Task: estimate the r2SCAN result for tetragonal LaFeNi<sub>8</sub>Ga<sub>4</sub> [I4/mcm].
Answer: energy of formation -0.39 eV per atom

Task: estimate the r2SCAN result for trigonal MgZn<sub>2</sub>As<sub>2</sub> [P-3m1].
Answer: energy of formation -0.43 eV per atom